{"formula": "rutile SnO2", "sg": "P42/mnm", "case": "Cu on Sn's site, charge -1, 2 unpaired electrons, no free-carrier scattering, 1e20 defects/cm³, averaged over directions", "xc": "HSE06 (partly with r2SCAN force constants) + T-matrix and Boltzmann transport", "remark": "the same calculation in r2SCAN missed its lab check on dopants that give free carriers; the defect's scattering is probably a little low; leaves out scattering by the defect's spin or reorientation", "k_L (T = 200 K) [W/(m K)]": 65.5, "k_L (T = 400 K) [W/(m K)]": 30.3, "k_L (T = 600 K) [W/(m K)]": 19.7}
{"formula": "3C-SiC", "case": "S_{C} center, charge state +1, 1 unpaired electron, free-carrier scattering neglected, defect concentration 1 × 10²⁰ cm⁻³", "xc": "HSE06 (partly with r2SCAN force constants) + T-matrix and Boltzmann transport", "remark": "the same calculation in r2SCAN missed its lab check on dopants that give free carriers; the defect's scattering is probably a little low; leaves out scattering by the defect's spin or reorientation; may not be converged in the phonon mesh", "k_L (T = 200 K) [W/(m K)]": 504, "k_L (T = 400 K) [W/(m K)]": 234, "k_L (T = 600 K) [W/(m K)]": 158}